DFT results

Al–N bond cleavage in AlF2(H2O)-NHAl(OH)2(H2O) (a cluster model of AlN) by HF together with H3O⁺ in aqueous solution, with 3 extra waters treated explicitly, 1 mol L⁻¹ preassembled etchant, metal first coordinates the incoming group by ωB97M-V/SMD//B3LYP-D4 (remark: this method missed its lab check; includes the metal's uptake of water; the metal may hold too few waters; forms with a further bridge, which can be much lower, were left out) => electronic energy change on forming the reactant complex from the isolated reactants -145.2 kJ/mol, relative electronic energy of TS1 (Al–F formation and H transfer, separated reactants set to zero) -135.9 kJ/mol, electronic energy of the intermediate (bond intact, new non-water ligand on the metal) relative to separated reactants -182.7 kJ/mol, ΔE(TS2, Al–N cleavage) relative to separated reactants -114.4 kJ/mol, ΔE_elec of the product complex vs. separated reactants -237.2 kJ/mol